At the DFT (r2SCAN) level, a (110)-oriented surface of Ag2SrTe2 (space group C2/c) (film thickness 9.7 Å) shows an IP of 4.71 eV.
According to DFT (PBEsol), a (110)-oriented surface of In2GeTe (space group I-42d) (film thickness 9.0 Å) has an IP of 4.62 eV.
At the DFT (PBEsol) level, a (110)-oriented surface of Hg2SnCdSe4 (space group Pmn2_1) (film thickness 11.4 Å) shows an IP of 4.93 eV.
According to hybrid DFT (HSE06), a (110)-oriented surface of Ca3BaSe4 (space group P4/mmm) (film thickness 6.1 Å) has an IP of 4.88 eV.
At the DFT (r2SCAN) level, a (100)-oriented surface of InCd2NaS4 (space group I-42m) (film thickness 15.1 Å) shows an IP of 6.03 eV.
At the rVV10 level, an ultrathin sheet of Sn3TeSe8 (space group R-3m) (1-layer) shows an IP of 5.82 eV.
At the vdW-DF3-opt2 level, an ultrathin sheet of Te2As2Se shows an IP of 5.15 eV.
At the rSCAN level, a (110)-oriented surface of PdRb2H2 (space group I4/mmm) (film thickness 9.0 Å) shows an IP of 3.26 eV.
At the N12-SX level, a (001)-oriented surface of Pb4S3Se (space group P2_1/m) (film thickness 11.9 Å) shows an IP of 4.65 eV.
According to DFT (r2SCAN), the (110) surface of Sr2Sn3O8 (space group C2/m) (11.1 Å film) has an IP of 5.66 eV.
According to TPSS, a (11-20)-oriented surface of Zn3S2Se (space group P3m1) (film thickness 7.7 Å) has an IP of 5.95 eV.
At the DFT (r2SCAN) level, a thin film exposing the (110) face of Ga2Cs2As2O (around 8 Å in thickness, indices relative to the ordered structure's axes) shows an IP of 3.08 eV.
At the r2SCAN+D3(BJ) level, a sheet of NbSe2Cl2 (space group P-1) (2 layers) shows an IP of 5.44 eV.
At the DFT (r2SCAN) level, the (11-20) surface of Ca2Zn2SiGe (space group P-6m2) (4.2 Å film) shows an IP of 3.30 eV.
According to hybrid DFT (HSE06), a (100)-oriented surface of Ga2InP3 (space group C2) (film thickness 17.7 Å) has an IP of 5.63 eV.
At the BEEF-vdW level, a (111)-oriented surface of PdRb2F6 (space group Fm-3m) (film thickness 14.8 Å) shows an IP of 7.28 eV.
According to DFT (PBEsol), a (100)-oriented surface of Cu2AgPSe4 (space group I-42m) (film thickness 11.4 Å) has an IP of 5.28 eV.
At the DFT (LDA) level, a thin film exposing the (100) face of TaAsO5 (around 10 Å in thickness, indices relative to the ordered structure's axes) shows an IP of 7.96 eV.
At the HISS level, a (100)-oriented surface of ZnMg3O4 (space group P4/nmm) (film thickness 7.5 Å) shows an IP of 5.61 eV.
At the DFT (r2SCAN) level, a (11-20)-oriented surface of ZnHg3Te4 (space group R3m) (film thickness 6.8 Å) shows an IP of 5.19 eV.
According to DFT (r2SCAN), a (010)-oriented surface of MoBa3O6 (space group C2/m) (film thickness 9.1 Å) (remark: doubtful: the cells may differ in a second way, such as a distortion that only some of them made, so their differences needn't come from the stated change) has an IP of 4.85 eV.
At the rev-vdW-DF2 level, the (100) surface of CaAg2GeS4 (space group I222) (16.9 Å film) shows an IP of 5.37 eV.
At the hybrid DFT (HSE06) level, a (010)-oriented surface of double perovskite OsFeCa2O6 (space group P2_1/c) (film thickness 8.3 Å) (remark: doubtful) shows an IP of 5.64 eV.
According to r2SCAN+D3(BJ), an ultrathin sheet of SnKFI2 (space group P2_1/m) (2-layer) has an IP of 5.75 eV.